Sr3In2O5Se (space group P4/mmm), on the lattice of Ba3In2O5Se; mTASK; calculated band gap: 1.2 eV
ordered Mg0.875Hg0.125O (space group Cmmm); DD-r2SCANH; calculated band gap: 3.5 eV
YMgNO (space group P4/mmm); TM; calculated band gap: 1.1 eV
AlSiP (space group R3m); DFT-HSE06; calculated band gap: 1.8 eV
NiCuHf2 (space group Amm2); HSE12s; calculated band gap: 0.0 eV
GaCl2I (space group C2/m); HSE06+D3; calculated band gap: 4.2 eV
Al3Ni5 (space group Cmmm), +3% biaxial strain in the (010) plane, other dimensions held; WC; calculated band gap: 0.0 eV
monoclinic MoZnO4, -4.5% biaxial strain in the (100) plane; DFT-r2SCAN; calculated band gap: 2.5 eV [measured: unstrained MoZnO4 (wolframite, P2/c): band gap 3.22 eV]